DFT results

| compound | symmetry | method | remark | enthalpy of mixing ΔH_mix from the Cm end members GaAlN₂ and InAlN₂ [meV per atom] |
|---|---|---|---|---|
| In₃GaAl₄N₈ | P1, #1 | BLYP | doubtful: it includes the strain energy of another functional's geometry | 13.53 |